First-principles data

Crystal & Symmetry & Method & Calculated electronic band gap [eV] \\
\hline
Rb$_{2}$Li$_{4}$BiSb & Pmm2 & HSE & 1.07 \\
Ba$_{2}$AmZrO$_{6}$ & P4/mmm & HSE & 2.51 \\
NiPtO$_{4}$ & Cmmm & r2SCAN+U & 0.00 \\
Sr$_{2}$PdPt$_{3}$Bi$_{4}$ & P-4m2 & HSE & 0.00 \\
BaSrAuAs & F-43m & r2SCAN+rVV10 & 0.76 \\
C8H24MnN2Se10Sn4 & I-4 & r2SCAN+rVV10 & 1.34 \\
YCuSnTeSe$_{2}$ & Cmcm & HSE & 0.90 \\
Ba$_{2}$Sn & Fm-3m & HSE & 0.53 \\
K$_{2}$PbGeO$_{4}$ & Pmn2$_{1}$ & HSE & 4.41 \\
Ba2CoIr3O12 & C2/m & HSE & 0.00 \\
CaAg$_{2}$Bi$_{2}$ & Cmcm & HSE & 0.00 \\
CsCuInP6O18 & P-1 & HSE & 4.50 \\
Rb3LuSb2O6 & P-3m1 & HSE & 3.73 \\
Ba3PuNb2O9 & P-3m1 & HSE & 0.00 \\
NaCaMgCrSi$_{4}$O$_{12}$ & C2 & r2SCAN+U & 3.54 \\
Mn$_{5}$FeO$_{12}$ & C2/m & HSE & 2.97 \\